Computed values

crystal, space group, method, volume per atom [Å^3/atom]
P2S7, "P-1, no. 2", r2SCAN+rVV10, 23.9